formula & symmetry & case & functional & remark & result \\
\hline
ferroelectric LiNbO3 & R3c & - & DFT (PBE) & doubtful & electron effective mass m* 1.41 m₀ \\
ordered W$_{0.5}$Mo$_{0.5}$N & P$\bar{3}$m1, No. 164 & (0001)-plane biaxial strain: +1.2% & DFT (r2SCAN) & - & DOS near E$_F$ (about ±0.2 eV) 0.418 states/eV per atom; mean Fermi velocity ⟨v$_F$⟩ 7.582 10⁵ m/s \\
Ti$_2$ZrN$_2$O & I4mm, No. 107 & - & DFT (PBEsol) & - & cell length a 3.092 Å; lattice constant c 12.95 Å; theoretical density 6.198 g/cm³; mean distance to the closest neighbouring atom 2.102 Å; minimum distance from O to its nearest neighbors 2.131 Å; longest O–X distance (X = first-shell neighbor) 2.273 Å \\
hcp copper & - & (11$\bar{2}$0)-plane biaxial strain: +1% & MEAM (force field) & - & E$_{strain}$ 1.680 meV atom⁻¹; ⟨σ$_∥$⟩ (tension positive) 2.282 GPa \\